First-principles data

| compound | symmetry | theory | E_form [eV/atom] |
|---|---|---|---|
| Pb3GeBr8 | R-3m | r²SCAN+rVV10 | -0.88 |